formula  symmetry  system  functional  result
SnZn2SiN4  Pc, monoclinic  -  PBE  harmonic mean of the directional hole effective masses 0.525 m0
CrPtO2  C2/m  -2% biaxial strain in the (010) plane  PBEsol  longest O bond length in the first coordination shell 1.972 Å; lattice strain Δd/d0 of the (010) planes 2.170 %
Sn2GeSe3  P-3m1, trigonal  +3% (10-10) biaxial strain  PBEsol  E_strain 12.80 meV atom⁻¹; mean biaxial stress (tension positive) 2.602 GPa
Pt3SSe5  P3m1, trigonal  +2% (0001) biaxial strain  PBE+D3(BJ)  near-Fermi-level density of states (DOS, window half-width ≈ 0.2 eV) 0.225 states/eV per atom; E_strain 8.818 meV atom⁻¹; mean biaxial stress (tension positive) 3.769 GPa
Al3NAs2  P3m1, trigonal  -  PET-OMat-S+D3(BJ) (machine-learned potential)  cell volume per atom 18.2 Å³/atom
BiTi2LaO6  Cm, monoclinic  -  r2SCAN  near-Fermi-level density of states (DOS, window half-width ≈ 0.2 eV) 0.192 states/eV per atom
Al4CuMn  I422, tetragonal  -  PBE  near-Fermi-level density of states (DOS, window half-width ≈ 0.2 eV) 0.370 states/eV per atom; spin polarization P close to the Fermi level 45.63 %; largest on-site spin moment 1.220 Bohr magnetons
Sn6Mn4Cr2Ho  Cmm2, orthorhombic  -  PBE  ΔHf -0.06 eV/atom
VNb2TaO10  Pm, monoclinic  uniaxial strain ε = -2% along [010]  HSEsol  theoretical band gap Eg 2.98 eV
ordered RuGe0.25Si0.75  R3, rhombohedral  +3% (0001) biaxial strain  r2SCAN  E_strain 30.67 meV atom⁻¹; mean biaxial stress (tension positive) 11.77 GPa
ReB4  Immm, orthorhombic  +2.25% (010) biaxial strain  PBE  near-Fermi-level density of states (DOS, window half-width ≈ 0.2 eV) 0.223 states/eV per atom; E_strain 17.61 meV atom⁻¹; mean biaxial stress (tension positive) 14.95 GPa
TaZr3Hf2N6  P3m1, trigonal  -  SCAN  near-Fermi-level density of states (DOS, window half-width ≈ 0.4 eV) 0.274 states/eV per atom